alpha-AlF3 (#167) by rev-vdW-DF2 => shortest Al-F interatomic distance 1.818 angstrom, nearest-neighbour F-F distance 2.571 angstrom
otherwise bare Si(001)-2×1, band of the Ge-Cl stretch of Cl bonded to Ge (one mode per cell) at the reacting site before the step Cl* + H* → HCl(g) (at neighbouring atoms of two dimers in one row (Ge-Cl and Ge-H)), 2.4 nm² cell by r²SCAN+rVV10 (remark: not checked against measurements; this method's intensities are noisy on Si and Ge, and weak ones by twofold or more) => absolute IR intensity A per cell (E-field perpendicular to the surface) 16 km/mol
PO* dissociation to O* and P* on the Ir(211) surface by r²SCAN+rVV10//rev-vdW-DF2 (remark: not checked against measurements) => reaction energy with each species adsorbed separately -0.39 eV
gas-phase dissociative electron attachment e⁻ + MoO2MeCl → MoO2Me⁻ + Cl by CCSD(T)//ωB97X-D3(BJ) (remark: not checked against measurements; some of this molecule's thresholds have a large triples correction; a ground state's spin is unsure) => thermochemical reaction threshold ΔE(0 K) 2.67 eV
amorphous organosilicate dielectric (SiCOH) containing one -CH3 group per silicon atom (simulated as Si22C22O33H66), one He atom by PBE0-D3(BJ) on r²SCAN+rVV10 geometries (remark: not checked against measurements; the glass is a bond-switching model) => median lowest-site insertion energy E_ins (5 cells, free-gas reference, negative = bound) -0.04 eV
gas-phase ion-pair formation e⁻ + GaMe3(C2H4) → GaMe3⁻ + C2H4⁺ + e⁻ by PBE0-D3(BJ)//ωB97X-D3(BJ) (remark: not checked against measurements) => thermochemical reaction threshold ΔE(0 K) 10.56 eV
Si4O5N2/Si(001), Si dangling bond (backed by three Si, a model of the Pb1 centre) near the interface, 1.0 Å into the Si from interface 2, total charge 0, reaction: Si• + H2O → Si-OH + H by LC-ωPBE + transition-state theory with a kT/h prefactor (remark: one path at one site in one model; the bonds that change differ from those named; the released atom ends up bonded, not free; not checked against measurements) => log10 of the reverse-reaction rate per second with zero-point vibrational energy correction, 125 °C 7.6, log10 of the reverse-reaction rate per second with zero-point vibrational energy correction, 400 °C 10.0
gas-phase dissociative electron attachment e⁻ + Y(EtCp)3 → Y(EtCp)2⁻ + EtCp by ωB97M-V//ωB97X-D3(BJ) (remark: not checked against measurements; spin-contaminated) => thermochemical reaction threshold ΔE(0 K) 3.87 eV
amorphous InGaZnO4 of low density (5.24 g/cm³), Zn atom (neighbours O at 1.92, 2.03 and 2.24 Å; H at 1.67 Å; nearest metal Zn at 2.88 Å; 1.67 Å from the defect) at an O vacancy holding one H (charge -1; as H on metal; the missing O was bonded to 2 In and 2 Zn; nearest metals In at 1.5 Å, In at 2.1 Å, Zn at 2.5 Å, Zn at 2.6 Å and Ga at 3.9 Å) by DFT-r2SCAN (remark: such values missed their lab check; a learned potential made the glass; metals trap two of the electrons, and in HSE06 such forms are almost never as stable as charge +1) => ⁶⁷Zn quadrupolar coupling constant C_Q 24.2 MHz, EFG asymmetry parameter η 0.36
gaseous Ru(CO)3(PF3), name: tricarbonyl(trifluorophosphine)ruthenium by r²SCAN-D4//ωB97X-D3(BJ) (remark: not checked against measurements) => vertical ionisation energy (VIE) 8.46 eV, IE_ad 7.67 eV, vertical first electron affinity 1.73 eV, adiabatic electron affinity (AEA) 2.31 eV, vertical detachment energy (VDE) of the anion 2.81 eV
reaction MoCp(CO)2(NO)* → Mo(CO)2(NO)* + (Cp)* on Mo(110) precovered with 11.4 H per nm², 1.75 nm² cell by rev-vdW-DF2 (remark: this method missed its lab check on clean surfaces' barriers; an adsorbed state may be short-lived; DFT didn't follow the whole path) => activation energy from the adsorbed reactant 4.31 eV
C_O-F complex near the a-Al2O3/a-InGaZnO4 interface, 2.8 Å into the amorphous InGaZnO4 from interface 1 by DFT-HSE06 (remark: one site in one model; this method missed its lab check) => isotropic part of the C-13 hyperfine tensor on the atom with the most spin, charge state +4 199.5 MHz
elementary step AlH(CH3)2* → Al(CH3)2* + H* at the Al/Rh-terminated (110) surface of RhAl by optB88-vdW//rev-vdW-DF2 (remark: the same calculation in rev-vdW-DF2 missed its lab check; the top lies below the separated reactants or products) => Ea,app (from the gas-phase reactant) -2.30 eV
amorphous In-Ga-Zn-O (In:Ga:Zn = 1:3:2), O atom (bonded to 2 Ga and 1 Zn; 3.04 Å from the defect) at interstitial H (charge -1; as a hydroxyl; nearest metals Ga at 2.4 Å, Zn at 2.6 Å, In at 2.9 Å, Zn at 3.0 Å and Zn at 3.0 Å) by DFT-r2SCAN (remark: such values missed their lab check; a learned potential made the glass; metals trap two of the electrons, and in HSE06 such forms are almost never as stable as charge +1; includes a lasting rearrangement of the glass) => C_Q(¹⁷O) 4.20 MHz, EFG asymmetry parameter η 0.18
single bromine atom substituted into the tungsten lattice 4.4 Å beneath the (110) face by BEEF-vdW on rescaled rev-vdW-DF2 geometries (remark: the same calculation in rev-vdW-DF2 missed its lab check on pure metals) => formation energy of substitutional Br on the W site relative to HBr(g) − 1/2 H2(g) and W(s) 5.25 eV
gas-phase reaction AlH2(Me-amd) → AlH(Me-amd) + H, Me-amd: N,N'-dimethylacetamidinate by a collision-limit estimate on CCSD(T)//PBE0-D3(BJ) with Lindemann falloff (remark: not checked against measurements) => log k upper limit (base 10, k in s⁻¹) at 300 °C and 100 Pa N2 -16.3